DFT results

We ran HSEsol on EuZn7Ni8(CN)32 (space group I-42m) and found that its calculated band gap is 2.2 eV.
When orthorhombic Dy₂O₃ (space group No. 62) is calculated with DD-r²SCANH (remark: 4f levels left out), the calculated band gap is 5.0 eV. Measurements on Dy2O3 (Ia-3) find a band gap of 4.9 eV.